Calculated properties

lone W atom adsorbed on Cu(100) with both in-plane lattice constants expanded by 3% | PBEsol (remark: the same calculation in r2SCAN+rVV10 missed its lab check on metal adatoms; the adatom is metastable, as it's lower once it enters or rearranges the surface; functionals disagree on its spin) | adsorption energy from the free atom (negative if bound) -4.326 eV